Ta(CH<sub>3</sub>O)(NH<sub>2</sub>)* + CH<sub>3</sub>O* formation from Ta(CH<sub>3</sub>O)<sub>2</sub>(NH<sub>2</sub>)* on the (10-11) plane of ε-TaN with a terminating N layer by rev-vdW-DF2 (remark: this method missed its lab check) → activation barrier from the adsorbed reactant 0.53 eV
surface dissociation step CH<sub>3</sub>CCH* + * → CH<sub>3</sub>CC* + H* on Hf/N-terminated HfN(100) by r2SCAN+rVV10//rev-vdW-DF2 (remark: the same calculation in rev-vdW-DF2 missed its lab check) → activation barrier from the adsorbed reactant 0.96 eV, energy of the transition state relative to the gas-phase reactant -1.14 eV
reaction Si2H6* → SiH3SiH2* + H* on Si-terminated IrSi(011) (axes b < a < c) precovered with 4.4 PF3 per nm², surface cell area 1.57 nm² by optB88-vdW//rev-vdW-DF2 (remark: the same calculation in rev-vdW-DF2 missed its lab check on clean surfaces' barriers; the saddle has no imaginary mode on a rigid slab) → activation barrier from the adsorbed reactant 0.26 eV
reaction Ru(cyclo[CH2CHCHCHCHCH])(PhEt)* → Ru(PhEt)* + cyclo[CH2CHCHCHCHCH]* on Ru(10-15), PhEt: ethylbenzene by r2SCAN+rVV10//rev-vdW-DF2 (remark: the same calculation in rev-vdW-DF2 missed its lab check; an adsorbate's ring lies on the surface, and has nearly left its metal) → activation barrier from the adsorbed reactant 0.33 eV
reaction Ir(C2H4)2(acac)* → Ir(C2H4)(acac)* + C2H4* on Ir(111) precovered with 5.0 C2H5 per nm², 1.61 nm² cell, acac: acetylacetonate by r2SCAN+rVV10//rev-vdW-DF2 (remark: the same calculation in rev-vdW-DF2 missed its lab check on clean surfaces' barriers; DFT didn't follow the whole path) → activation barrier from the adsorbed reactant 1.78 eV
the reaction CH3I* → CH3* + I* on Al-terminated D023-ZrAl3(110) by r2SCAN+rVV10//rev-vdW-DF2 (remark: the same calculation in rev-vdW-DF2 missed its lab check) → activation barrier from the adsorbed reactant 0.53 eV, energy of the transition state relative to the gas-phase reactant 0.01 eV
the reaction CH3CCHCCH3* → CH3CCHCCH2* + H* on Al-terminated Ni2Al3(10-11) by rev-vdW-DF2 (remark: this method missed its lab check) → activation barrier from the adsorbed reactant 1.08 eV
reaction Ti(cyclo[CCHCHCHCH])* → Ti* + cyclo[CCHCHCHCH]* on Al-terminated γ-TiAl(110) precovered with 15.3 Al per nm², surface cell area 1.37 nm² by optB88-vdW//rev-vdW-DF2 (remark: the same calculation in rev-vdW-DF2 missed its lab check on clean surfaces' barriers; the surface itself rearranges; the layer rearranges into a higher form than its reference, and a lower one may exist; the barrier may be far too high, as the path may not begin at the reactant's lowest pose; only an estimate, as no saddle converged) → activation barrier from the adsorbed reactant 2.43 eV
surface step Al(C<sub>2</sub>H<sub>5</sub>)<sub>3</sub>(ads) → Al(C<sub>2</sub>H<sub>5</sub>)<sub>2</sub>(ads) + C<sub>2</sub>H<sub>5</sub>(ads) on Al/Ni-terminated NiAl(110) with a preadsorbed PF<sub>3</sub> coverage of 2.1 nm⁻², surface cell area 0.94 nm² by r2SCAN+rVV10//rev-vdW-DF2 (remark: the same calculation in rev-vdW-DF2 missed its lab check on clean surfaces' barriers) → activation barrier from the adsorbed reactant 0.04 eV, energy of the transition state relative to the gas-phase reactant -1.25 eV, energy of the transition state less that on the clean surface, both relative to the gas -0.07 eV
the reaction CoH(PF3)4* → Co(PF3)4* + H* on Co/Si-terminated CoSi(100) precovered with 14.1 Si per nm², 1.56 nm² cell by optB88-vdW//rev-vdW-DF2 (remark: the same calculation in rev-vdW-DF2 missed its lab check on clean surfaces' barriers; the surface itself rearranges) → activation barrier from the adsorbed reactant 0.15 eV, energy of the transition state relative to the gas-phase reactant -0.70 eV
dissociation of adsorbed Al(C<sub>2</sub>H<sub>5</sub>)<sub>3</sub> into adsorbed Al(C<sub>2</sub>H<sub>5</sub>)<sub>2</sub> and C<sub>2</sub>H<sub>5</sub> on the Al/Ir-terminated IrAl(110) surface bearing 9.8 F atoms per nm², surface cell area 1.02 nm² by r2SCAN+rVV10//rev-vdW-DF2 (remark: the same calculation in rev-vdW-DF2 missed its lab check on clean surfaces' barriers; the surface itself rearranges; an adsorbed state may be short-lived; it may split as it lands; the layer has a lower arrangement that the search missed; the saddle has no imaginary mode on a rigid slab; the search may have missed a lower arrangement of the layer; may include a further rebuilding of the surface) → activation barrier from the adsorbed reactant 0.02 eV
the reaction CH2C* → CHC* + H* on Si/Ti-terminated Ti5Si3(0001) by RPBE//rev-vdW-DF2 (remark: the program warned about an electronic state; an adsorbed atom has sunk below the surface) → activation barrier from the adsorbed reactant 0.09 eV
decomposition of surface-bound RhCl₃ to surface-bound RhCl₂ and Cl on Rh(111) with 7.9 coadsorbed NH per nm², lateral cell area: 1.01 nm² by RPBE//rev-vdW-DF2 (remark: the layer rearranges into a higher form than its reference, and a lower one may exist) → activation barrier from the adsorbed reactant 0.42 eV, energy of the transition state relative to the gas-phase reactant -1.56 eV
elementary step CuCl* → Cu* + Cl* on the Al-terminated θ-CuAl<sub>2</sub>(001) surface pre-covered with 6.2 C<sub>2</sub>H<sub>5</sub> per nm², surface cell area 1.46 nm² by RPBE//rev-vdW-DF2 (remark: the surface itself rearranges; the layer has a lower arrangement that the search missed) → activation barrier from the adsorbed reactant 0.72 eV
SiBrI<sub>2</sub>(ads) → SiBrI(ads) + I(ads) on HfSi(210) (Si termination, b < c < a setting) by RPBE//rev-vdW-DF2 → activation barrier from the adsorbed reactant 0.06 eV
dissociation of adsorbed HCOOH into adsorbed COOH and H on Br-precovered Mo(321) (6.3 Br atoms per nm²), surface cell area 1.11 nm² by optB88-vdW//rev-vdW-DF2 (remark: the same calculation in rev-vdW-DF2 missed its lab check on clean surfaces' barriers) → activation barrier from the adsorbed reactant 0.42 eV, reverse activation barrier from the separately adsorbed products 0.98 eV, energy of the transition state less that on the clean surface, both relative to the gas 0.95 eV